Calculated properties

Experiment gives Nb2O5 (phase not stated) a density of 4.47 g/cm³ (theoretical (fully dense)) and a cohesive energy of 6.85 eV per atom (atomization enthalpy at 298 K, from measured heats, thermochemical cycle). We ran r2SCAN on N-Nb2O5 (C2/m) and found that its crystal density is 4.46 g cm⁻³, its energy relative to competing phases is -71 meV/atom and its cohesive energy is 6.75 eV atom⁻¹.